compound; space group; case; theory; remark; result
Ru2Sn3Ti3 (10-10) surface; P-62m; 6.3 Å thick film; DFT (r2SCAN); -; "nearest-neighbor distance averaged over all atoms 2.576 Å; slab thickness between the outermost nuclei 4.687 Å; shortest nearest-neighbor distance 2.439 Å"
AlCo2Ru; Fm-3m; -; PBEsol+SOC; -; "DOS near EF (about ±0.2 eV) 0.818 states/eV per atom; largest local magnetic moment (spin contribution) 1.451 μ_B; largest orbital moment magnitude on any atom 0.054 μ_B"
ordered SrMg0.8Zn0.2; P4/mmm; -; DFT (PBEsol); -; bulk modulus B0 22 GPa
AgCu2GaTe4; Amm2; -; DFT (PBEsol); -; volume per atom 26.8 Å3/atom
IrPd2Sn4; -; thin (10-11)-oriented layer, approximately 11 Å thick, indexed in the ordered unit cell, with Ga on the outermost Sn sites; hybrid DFT (HSE06); -; calculated Eg 0.00 eV
Li4AgCu; Amm2; -; DFT (r2SCAN); -; "volumetric mass density 3.634 g cm⁻³; nearest-neighbor distance averaged over all atoms 2.707 Å; unit-cell edge length a 4.536 Å; lattice constant b 2.760 Å; length of lattice vector c 14.54 Å; average distance d_avg from Ag to the 12 nearest atoms 2.805 Å"
AlC2Zr3 MAX phase; -; Zr-site Cd (Cd_Zr) (6-fold site), substituted fraction x = 1/18; DFT-LDA; doubtful: it includes the strain energy of another functional's geometry; ΔE_sub 6.20 eV
Cl5Cs2NbSe; I4mm; -; HSE12; -; calculated Eg 3.11 eV
alpha-Sn; -; substitutional Cr dopant (Cr_Sn), substituted fraction x = 1/32; HISS; doubtful; "spin polarization near the Fermi level 36.56 %; total magnetic moment per cell 2.759 μ_B"
heterogenite-3R (CoHO2); -; (11-20) surface, 11.4 Å thick film; BEEF-vdW; doubtful: it includes the strain energy of another functional's geometry; surface energy 1.60 J/m^2
O4SbV; Pbcn; -; MS-PBEl; -; calculated Eg 2.43 eV
Tl3Cd2I7; Pbam; -; hybrid DFT (HSE06); -; calculated minimum direct band gap 2.594 eV